Simulation summary

H2O2 adsorbed on chlorinated monoclinic HfO2(-111), with 2.3 terminal Cl and 6.9 bridging Cl per nm² (coverage 0.76 per nm², intact) was studied in RPBE-D3//r2SCAN+rVV10 (remark: not checked against measurements), where its ΔE_ads (negative means binding) equals -0.27 eV. An O vacancy with one H 3.6 Å away (charge 0; as H on metal; the missing O was bonded to 1 In, 1 Ga and 2 Zn; the metals nearest to the vacant site are In at 2.0 Å, In at 2.0 Å, Zn at 2.1 Å, Ga at 2.6 Å and Zn at 3.3 Å) in amorphous phase of In-Ga-Zn-O with 1:1:2 cation stoichiometry was studied in DFT-HSE06 (remark: not checked against measurements; a learned potential made the glass; it may ionize in a larger cell), where its energy relative to the average of the two neighboring charge states (positive if this form is never stable) equals 0.99 eV. Within HSE06 on r2SCAN geometries, Si3Ge (P-4m2) with Mn on 2.08% of the Si sites (7.5×10²⁰ cm⁻³) (ordered alloy, periodic array of neutral dopants, site beside 2 Si and 2 Ge, at the undoped r2SCAN lattice, site symmetry mm2, no spin-orbit coupling) (remark: not checked against measurements; another form is close in energy, and other methods may prefer it; unreliable, as the coarse k-mesh may polarize the carriers falsely; its carriers are neither clearly free nor bound) is found to have a minority-minus-majority spin splitting of the conduction band minimum (CBM) of -0.014 eV. Sn_Al at the (112)[1-10] symmetric tilt grain boundary in θ-CuAl2 (solute coverage of one atom per 0.83 nm²) was studied in RPBE (remark: not checked against measurements), where its solute binding energy at the most stable site relative to a substitutional site in bulk CuAl2, negative if bound equals -0.23 eV. Within ωB97M-V/SMD//B3LYP-D4, the intermediate in the aqueous cleavage of the Si-C bond of SiH-CH2 at a corner of the cage Si4(CH2)6, whose other corners bear H (a cluster model of SiC) by water (3 further explicit waters, in pure water, associative path; at this point: adduct) is found to have a Wiberg bond order (WBO) of the silicon–carbon bond to the leaving group of 0.76, an IAO partial charge of the central Si of 1.29 e, an IAO charge on the leaving C of -1.08 e and a Wiberg bond index of the newly formed Si–O bond of 0.55. an isolated (110)-oriented GaN slab with 10 cation planes, cut from the F-43m zinc blende structure (hkl for a 4.5 × 4.5 × 4.5 Å cell, 2×2 in-plane cell, +6 H2O per face per 57 Å²) was studied in r2SCAN+rVV10 (remark: not checked against measurements), where its excess energy over bulk wurtzite (space group P63mc) and isolated H2O at 0 K equals -178.1 meV per cation and its ΔE of the parent bulk phase versus wurtzite (P63mc) equals 13.6 meV per cation. N_1 on Nb(100) was studied in r2SCAN+rVV10 (remark: the program warned about an electronic state), where its shortest adatom–Nb bond length at the saddle point of the hop with the lowest activation energy equals 1.98 Å, its adatom z coordinate at the saddle point of the easiest hop, with the clean surface's topmost atom at z = 0 equals 0.45 Å, its Bader charge at the saddle point of the lowest-barrier hop equals -1.52 e and its unsigned Hirshfeld spin moment of the adatom in the transition state for the easiest hop equals 0.01 μB. Within transition-state theory with Eckart tunneling on ωB97M-V//ωB97X-D3(BJ), the gas-phase protolysis Rh(hfac)(CO)2 + HCOOH → Rh(HCOO)(CO)2 + Hhfac (Hhfac: hexafluoroacetylacetone (enol), hfac: hexafluoroacetylacetonate) (remark: this method missed its lab check on rates; part of the path wasn't followed, so the barrier may be higher) is found to have a common logarithm of the high-pressure limiting rate coefficient in cm³ molecule⁻¹ s⁻¹ at 100 °C of -16.8, a common logarithm of the high-pressure limiting rate coefficient in cm³ molecule⁻¹ s⁻¹ at 200 °C of -16.1, a common logarithm of the high-pressure limiting rate coefficient in cm³ molecule⁻¹ s⁻¹ at 300 °C of -15.7 and a common logarithm of the high-pressure limiting rate coefficient in cm³ molecule⁻¹ s⁻¹ at 400 °C of -15.4. Within rev-vdW-DF2, Si2H6 on Si/Ru(10-15) at an Si precoverage of 5.9 atoms/nm² (cell cross-section 1.35 nm^2) (remark: an adsorbate has partly split; an adsorbed state may be short-lived; it may split as it lands) is found to have a net QTAIM charge on the adsorbate of 0.31 e, a change in surface work function after adsorption of -0.03 eV and a highest unscaled harmonic adsorbate frequency ω_max of 2119 cm⁻¹. A Ga atom (bonded to 4 O; 3.67 Å from the defect) at an O vacancy holding two H (charge 0; as two H on metals; the missing O was bonded to 2 In and 2 Zn; nearest metals In at 2.0 Å, Zn at 2.1 Å, Zn at 2.2 Å, In at 2.9 Å and Ga at 3.1 Å) in amorphous phase of In-Ga-Zn-O with 1:1:4 cation stoichiometry was studied in HSE06 on r2SCAN geometries (remark: such values missed their lab check; a learned potential made the glass), where its C_Q(⁷¹Ga) equals -26.6 MHz. Within DFT-r2SCAN, the (Ti_Hf–Sr_Hf) defect complex in ordered Hf0.5Zr0.5O2 (#7) (defect with net charge -2 in the polar orthorhombic polymorph, (001) planes occupied alternately by hafnium and zirconium) is found to have a Bader charge of one O atom 4.2 Å from the defect center of -1.33 e. An O atom (bonded to 1 Ga and 2 Zn; 3.74 Å from the defect) at interstitial H (charge -1; as a hydroxyl; nearest metals Ga at 2.4 Å, Zn at 2.4 Å, Zn at 2.8 Å, Zn at 3.0 Å and Zn at 3.1 Å) in amorphous Ga-Zn oxide (Ga:Zn = 1:5) was studied in DFT-r2SCAN (remark: not checked against measurements; a learned potential made the glass; metals trap two of the electrons, and in HSE06 such forms are almost never as stable as charge +1; includes a lasting rearrangement of the glass; without the cell's charged background, about 0.2 eV higher per unit of positive charge; with the core hole its sign may differ), where its initial-state O 1s binding energy relative to the average for oxygen in the defect-free film equals -0.20 eV and its initial-state oxygen 1s core-electron binding energy minus that of the same atom without the defect equals -0.02 eV. Os on Si's site in alpha-quartz SiO2 (P3221) (charge -1, spin 3/2, about C2 symmetry, nucleus: O with 1 Si at 1.60 Å and 1 Os at 1.93 Å, 1.93 Å from the atom with the most spin, mean of 2 alike) was studied in PBEsol on HSE06 geometries, where its ¹⁷O isotropic hyperfine coupling constant equals 0.28 MHz, its ¹⁷O dipolar hyperfine coupling T (A∥ = a_iso + 2T) equals 5.01 MHz, its CQ(¹⁷O) equals -3.64 MHz and its atomic spin population (Voronoi partitioning) equals 0.204 electrons. Within ωB97M-V//r2SCAN+rVV10, the reaction Cu* + Cl* + NMe3(g) → Cu vacancy + CuCl(NMe3)(g) at a top Cu atom (originally bonded to 3 Cl) on CuCl(110) (1.60 nm² cell) (remark: not checked against measurements; the whole slab distorted, so it may not be the real surface) is found to have a ΔE_overall per atom removed of 0.88 eV. Within DFT-r2SCAN, the (0001) facet of AlNTi2 (#194) (MAX-phase structure, 27.2 Å slab, relaxed in the 1×1 cell, cut between atomic planes 2.24 Å apart, with Ti outermost on one side and Al on the other, on the side cut with Al outermost, for the outermost Al atom) (remark: r2SCAN probably overstates the clean faces' magnetism) is found to have an outward displacement from the ideal bulk position of -0.01 Å, a lateral atomic relaxation from the bulk-truncated position of 0.00 Å, a net Bader charge of -0.41 e, a d_min(Al-Ti) of 2.808 Å and a local magnetic moment of 0.00 μB. Within HSE06-D3(BJ)//r2SCAN+rVV10, the ligand transfer F* + Al(NMe2)3 → NMe2* + AlF(NMe2)2, which hands NMe2 to the added Al atom (originally bonded to 5 F) on α-AlF3(01-12) with an added AlF3 monomer (1.92 nm^2 surface supercell) (remark: r2SCAN+rVV10 missed its lab check on barriers; a lower path may exist; no saddle was found; the barrier may be largely the molecule's release from another site; the product has a lower form) is found to have a ΔE‡ relative to the adsorbed state of 2.70 eV. Within PBEsol on HSE06 geometries, the (Si_Zr–C_O) defect complex in monoclinic O2Zr (q = -1, S = 1/2, 4-fold coordinated O site with a mean Zr–O distance of 2.21 Å, approximate C1 symmetry) (remark: this charge is never the stable one) is found to have a combined contribution of all carbon atoms to the net spin magnetisation of 0.66 electrons, a combined contribution of all oxygen atoms to the net spin magnetisation of 0.22 electrons, a combined contribution of all silicon atoms to the net spin magnetisation of 0.01 electrons and a combined contribution of all zirconium atoms to the net spin magnetisation of 0.11 electrons. Within rev-vdW-DF2, Me-amd adsorbed on Si-terminated NiSi2(111) precovered with 5.2 Cl per nm² (1.15 nm² cell, Me-amd: N,N'-dimethylacetamidinate) is found to have a closest N(ads)–Si(surf) contact of 1.84 Å, a longest C-N bond length in the adsorbate of 1.48 Å and a C–C bond length in the adsorbate of 1.50 Å. Within ωB97M-V/C-PCM//B3LYP-D4, the aqueous cleavage of the Si-H bond of Si(SiH3)3-H (a cluster model of silicon) by water (4 further explicit waters, in pure water, associative path) (remark: this method missed its lab check; the change with temperature is unreliable) is found to have a log10(k_Eyring/s⁻¹) per bond at 80 °C in pure water of -9.6 and a log10(k_Eyring/s⁻¹) per bond at 160 °C in pure water of -7.2. Within DFT-r2SCAN, a Ga atom (bonded to 4 O; 3.24 Å from the defect) at interstitial H (charge -1; as a hydroxyl; nearest metals Ga at 2.3 Å, Ga at 2.6 Å, Ga at 2.7 Å, Zn at 3.0 Å and Ga at 3.2 Å) in Ga-Zn-O in the amorphous phase (Ga:Zn at. ratio 5:1) (remark: not checked against measurements; a learned potential made the glass; metals trap two of the electrons; includes a lasting rearrangement of the glass; without the cell's charged background, about 0.2 eV higher per unit of positive charge; with the core hole its sign may differ) is found to have an initial-state Ga 1s binding energy relative to the average for gallium in the defect-free film of 0.51 eV and an initial-state gallium 1s core-electron binding energy minus that of the same atom without the defect of -0.01 eV. Within LAK with a full core hole on r2SCAN geometries, an O atom (neighbours Ga at 1.90 Å (which has 6 O), Ga at 2.00 Å (6 O), In at 2.14 Å (5 O)) in amorphous phase of In-Ga-Zn-O with 1:4:1 cation stoichiometry (defect-free, melt-quenched sample 2, broadened by 1 eV, energy scale aligned to the experimental peak of ZnO) (remark: not checked against measurements; a learned potential made the glass) is found to have an O K-edge absorption cross section at the 1st of 3 peaks of 0.95 Mb, an O K-edge XAS peak cross-section (peak 2 of 3) of 1.01 Mb and a photoabsorption cross-section σ at the 3rd of 3 O K-edge peaks of 0.38 Mb. Within DFT-HSE06, a Ga vacancy with added 3 H near the interface of Si3N4 on the polar faces of Al0.25Ga0.75N (3.2 Å into Al0.25Ga0.75N from its metal-face (0001) plane, which forms interface 1 with Si3N4) (remark: one site in one model; not checked against measurements) is found to have a binding energy (positive if bound) relative to 3 separate atoms of interstitial H 5.8 Å into the Al0.25Ga0.75N (Fermi level at mid-gap of Al0.25Ga0.75N) of 7.33 eV and a binding energy (positive if bound) relative to 3 separate atoms of interstitial H 5.8 Å into the Al0.25Ga0.75N (Fermi level at the CBM of Al0.25Ga0.75N) of 5.13 eV. H2 adsorbed on the Cl-precovered Si-terminated C54-TiSi2(111) surface (10.3 Cl/nm²) (cell cross-section 1.36 nm^2) was studied in rev-vdW-DF2 (remark: the surface itself rearranges; the layer rearranges into a lower form than its reference; an adsorbed state may be short-lived; the layer has a lower arrangement that the search missed; may include a further rebuilding of the surface), where its net QTAIM charge on the adsorbate equals 0.00 e, its change in surface work function after adsorption equals -0.01 eV and its highest unscaled harmonic adsorbate frequency ω_max equals 4279 cm⁻¹. The (Va_Al–F_i) defect complex in Al (#225) was studied in DFT-r2SCAN, where its relaxation volume V_rel calculated with a supercell of 216 lattice sites equals 4.6 Å³, its d_min(defect–Al) equals 1.94 Å and its distance from the F defect atom to the center of the vacant site equals 1.56 Å.